Calculations on one scandium atom on an unsupported 1T-PtS2 monolayer with two sulfur vacancies, one on each side, at the closest possible distance with RPBE on r2SCAN+rVV10 geometries (remark: not checked against measurements; the empty opening is metastable; leaving the opening costs more; a lower state that displaces an atom of the sheet isn't counted) yield a permeation barrier across the sheet, referenced to the lowest-energy site of 0.88 eV.

With RPBE on r2SCAN+rVV10 geometries, we obtain for single Mg atom on freestanding 1H-WSe2 monolayer with two adjacent Se column vacancies (four Se atoms missing) (remark: not checked against measurements; leaving the opening costs more) a permeation barrier across the sheet, referenced to the lowest-energy site of 1.73 eV.